Compound, Space group, Functional, Result
Mg2LaY3, P4/mmm, DFT-LDA, calculated electronic band gap 0.0 eV
rhombohedral CNH6F, R3m, PBEsol+D3(BJ), lowest ω_opt(Γ) (< 0 if imaginary) 141.8 cm⁻¹